Simulation summary

crystal; space group; case; functional; result
YRuP; P4/nmm; wavelength: 450, thickness: 10; PBEsol; "lowest principal plasma energy 2.78 eV; R(450 nm) 46 %; plasmonic quality factor −ε1/ε2 at 450 nm 0.07; lightness in CIE L*a*b* colour space 78; red–green coordinate a* -3; b* value 7"
Li2RhBi; F-43m; wavelength: 633, thickness: 10; PBEsol; "lowest principal plasma energy 5.99 eV; ratio of the second-largest to the largest principal plasma energy 1; photon-energy span of the optically clear window above the lowest-lying plasmon mode 0.00 eV; R(633 nm) 51 %; plasmonic quality factor −ε1/ε2 at 633 nm 0.38; lightness in CIE L*a*b* colour space 75"
Y2CdH2; I4/mmm; wavelength: 633, thickness: 10; r2SCAN; "lowest principal plasma energy 2.75 eV; photon-energy span of the optically clear window above the lowest-lying plasmon mode 0.00 eV; R(633 nm) 40 %; plasmonic quality factor −ε1/ε2 at 633 nm 0.00; lightness in CIE L*a*b* colour space 70; red–green coordinate a* 1"
CaAuZnP2; P3m1; wavelength: 633, thickness: 10; PBEsol; "lowest principal plasma energy 2.63 eV; R(633 nm) 30 %; plasmonic quality factor −ε1/ε2 at 633 nm 0.00; lightness in CIE L*a*b* colour space 64; red–green coordinate a* -2; b* value -3"
Sr14C38P7; P-3; wavelength: 633, thickness: 10; r2SCAN; "lowest principal plasma energy 0.41 eV; ratio of the second-largest to the largest principal plasma energy 1; photon-energy span of the optically clear window above the lowest-lying plasmon mode 0.00 eV; R(633 nm) 15 %; plasmonic quality factor −ε1/ε2 at 633 nm 0.00; lightness in CIE L*a*b* colour space 49"
ZrRuB3; Cmcm; wavelength: 450, thickness: 10; PBEsol; "lowest principal plasma energy 3.03 eV; R(450 nm) 52 %; plasmonic quality factor −ε1/ε2 at 450 nm 0.00; lightness in CIE L*a*b* colour space 77; red–green coordinate a* 0.00; b* value 0.00"
Ba5Ca3Nb9O27; R3; wavelength: 633, thickness: 10; r2SCAN; "lowest principal plasma energy 3.67 eV; ratio of the second-largest to the largest principal plasma energy 1; photon-energy span of the hyperbolic band 0.00 eV; average interband ε2 from 800 to 2500 nm 1.3"
Ca2TaON2; P-3m1; -; r²SCAN+rVV10; "lowest principal plasma energy 1.09 eV; integrated solar absorptance A_sol of an optically flat surface 60 %; plasmonic quality factor −ε1/ε2 at 1550 nm 5.35; R(1550 nm) 69 %; luminous transmittance in daylight (10 nm film) 53 %; ΔR between polarizations at 1550 nm 75 points"